rutile SnO2 (P42/mnm), interstitial Mo
functional: r2SCAN with HSE06 band edges
remark: a lower state may be missing; less sure for a partly filled d or f shell; an unsure finite-size correction; the host's gap may be too narrow; the guest may have taken a host atom's site
transition level (6+/5+) above E_v: 0.52 eV
transition level (6+/5+) below E_c: 2.33 eV

silicon-I, substitutional Cl (Cl_Si), most favourable atomic arrangement for each defect charge
functional: DFT-HSE06
remark: the spin is unsure
double donor level (2+/+) above E_v: 0.16 eV
pressure coefficient of ε(+2/+1) − E_V: -1 meV/GPa
∂(E_CBM − ε(+2/+1))/∂P: -17 meV/GPa

Cl on Sb's site in free-standing monolayer antimonene (buckled honeycomb)
functional: r2SCAN+rVV10
remark: the same atoms are lower as another defect; such values missed their lab check
acceptor level (0/-) above E_v: 1.35 eV
acceptor level (0/-) below E_c: 0.15 eV
absolute (0/-1) transition level (vacuum level = 0): -3.72 eV

Mo_i in amorphous Zn2SiO4, average of the lowest-energy sites of the cells
functional: PBEsol on r2SCAN geometries
remark: not checked against measurements; a learned potential made the glass; an electronic state is unsure; a charge between them is left out, as it didn't stay on the guest
transition level (3+/+) above E_v: 1.66 eV